rev-vdW-DF2 gives the reaction Ru(chd)(CO)3* → Ru(cyclo[CH2CHCHCHCHCH])(CO)3* + H* on Ru(0001) precovered with 1.3 chd per nm² (1.59 nm² cell, chd: 1,3-cyclohexadiene) (remark: this method missed its lab check on clean surfaces' barriers; the search may have missed a lower arrangement of the layer) a forward activation barrier from the adsorbed reactant of 0.59 eV, an E_TS − E(gas-phase reactant) of -3.10 eV and a change in apparent activation energy relative to the clean surface, both measured from the gas phase of 0.09 eV.
rev-vdW-DF2 gives the reaction MoO(acac)2* → MoO(acac)* + acac* on Mo(321) (acac: acetylacetonate) (remark: this method missed its lab check) a forward activation barrier from the adsorbed reactant of 0.71 eV.
r2SCAN+rVV10//rev-vdW-DF2 predicts that the NiSi(111) surface step SiN(CH3)2(a) → N(CH3)2(a) + Si(a) (Ni/Si-terminated face) (remark: the same calculation in rev-vdW-DF2 missed its lab check) has a forward activation barrier from the adsorbed reactant of 0.52 eV.
r2SCAN+rVV10//rev-vdW-DF2 gives scission of Al(C2H5)F2* into Al(C2H5)F* and F* on γ-TiAl(110) terminated by Al (remark: the same calculation in rev-vdW-DF2 missed its lab check; the slab's lower magnetic state isn't used) a forward activation barrier from the adsorbed reactant of 0.71 eV and an E_TS − E(gas-phase reactant) of -1.55 eV.
optB88-vdW//rev-vdW-DF2 predicts that splitting of C2H4(ads) into 2 CH2(ads) fragments over Si-terminated tetragonal MoSi2 (112) (remark: the same calculation in rev-vdW-DF2 missed its lab check) has a forward activation barrier from the adsorbed reactant of 1.62 eV and an E_TS − E(gas-phase reactant) of 0.33 eV.
optB88-vdW//rev-vdW-DF2 predicts that the dissociation IrO(Me-amd)* → IrO* + Me-amd* on the Ir(111) surface (Me-amd: N,N'-dimethylacetamidinate) (remark: the same calculation in rev-vdW-DF2 missed its lab check) has a forward activation barrier from the adsorbed reactant of 0.11 eV.
rev-vdW-DF2 gives RhCl(PF3)2* → Rh(PF3)2* + Cl* on Rh(111) with 6.4 × 10¹⁴ Cl atoms/cm² present beforehand (1.57 nm² of surface per periodic cell) (remark: this method missed its lab check on clean surfaces' barriers) a forward activation barrier from the adsorbed reactant of 0.44 eV and a change in apparent activation energy relative to the clean surface, both measured from the gas phase of 1.78 eV.
r2SCAN+rVV10//rev-vdW-DF2 gives the reaction Ti(CH3CH(CH3)O)* → Ti(CH3C(CH3)O)* + H* on Si-terminated C54-TiSi2(111) (remark: the same calculation in rev-vdW-DF2 missed its lab check; the barrier may be too low, as DFT didn't follow the whole path; the saddle is mainly another motion than the bond's breaking) a forward activation barrier from the adsorbed reactant of 1.17 eV.
rev-vdW-DF2 predicts that *SiH3Cl → *SiH3 + *Cl on CoSi2(111) (Si-terminated) (remark: this method missed its lab check) has a forward activation barrier from the adsorbed reactant of 0.76 eV and an E_TS − E(gas-phase reactant) of 0.46 eV.
rev-vdW-DF2 predicts that the SiCl2N(CH3)2_ads → N(CH3)2_ads + SiCl2_ads step on the Ru/Si-terminated surface of CsCl-type RuSi(110) (remark: this method missed its lab check) has a forward activation barrier from the adsorbed reactant of 0.99 eV.
r2SCAN+rVV10//rev-vdW-DF2 gives the reaction Ta((CH3)3CN)(N(CH3)2)3(NH3)* → Ta((CH3)3CN)(N(CH3)2)3* + NH3* on N-terminated ε-TaN(10-11) (remark: the same calculation in rev-vdW-DF2 missed its lab check) a forward activation barrier from the adsorbed reactant of 0.34 eV.
optB88-vdW//rev-vdW-DF2 gives the decomposition of chemisorbed or physisorbed HCO to surface-bound CH and O on Al/Sc-terminated Al3Sc(111) (remark: the same calculation in rev-vdW-DF2 missed its lab check) a forward activation barrier from the adsorbed reactant of 0.17 eV.
r2SCAN+rVV10//rev-vdW-DF2 predicts that dissociation of surface-bound cyclo[CH2CH2CH2CHCH] into cyclo[CH2CH2CHCHCH]* and H* on Al3Ta(110) terminated by Al (remark: the same calculation in rev-vdW-DF2 missed its lab check) has a forward activation barrier from the adsorbed reactant of 1.13 eV and an E_TS − E(gas-phase reactant) of 0.59 eV.
r2SCAN+rVV10//rev-vdW-DF2 gives the decomposition of *CNH2 to *NH2 and *C over PtSi(011) with Si termination (axis convention b < a < c) (remark: the same calculation in rev-vdW-DF2 missed its lab check; the surface itself rearranges; a much lower path may exist) a forward activation barrier from the adsorbed reactant of 1.80 eV.
r2SCAN+rVV10//rev-vdW-DF2 predicts that the dissociation of adsorbed cyclo[CH(SiI3)CHCHCHCH] into adsorbed Cp and SiI3 on the Si-terminated TiSi(210) surface (lattice parameters b < c < a) (remark: the same calculation in rev-vdW-DF2 missed its lab check; close to its periodic image, so may depend on the cell's size) has a forward activation barrier from the adsorbed reactant of 0.68 eV and an E_TS − E(gas-phase reactant) of -1.38 eV.
rev-vdW-DF2 gives the reaction CH2C(O)CHN(CH2)CH2O* → CH2N(CH2)CHC(CH2)O* + O* on Cu(111) (remark: this method missed its lab check) a forward activation barrier from the adsorbed reactant of 0.64 eV.
RPBE//rev-vdW-DF2 predicts that *TiCl2 → *TiCl + *Cl on Al3Ti(110) (Al-terminated) has a forward activation barrier from the adsorbed reactant of 0.66 eV.